Computed values

formula	system	functional	remark	segregation energy to the free surface from an interstitial site in bulk copper, solute left where cleavage leaves it (negative if bound) [eV]
oxygen in fcc copper at the (111)/(1̄1̄5)[11̄0] asymmetric tilt boundary (Σ = 9)	areal solute density 1/1.00 nm⁻²	r²SCAN	not checked against measurements	-2.06